tetragonal NiPd6Sb (space group P4/nmm, no. 129), (101) facet by r²SCAN → surface formation energy 1.5 J m-2